- Pt<sub>2</sub>CoTi<sub>3</sub>GeSi<sub>2</sub> (No. 38): PBEsol alloy formation enthalpy from the P31m parent compounds Ti<sub>3</sub>Co<sub>3</sub>GeSi<sub>2</sub> and Ti<sub>3</sub>Pt<sub>3</sub>GeSi<sub>2</sub> -1.467 meV atom⁻¹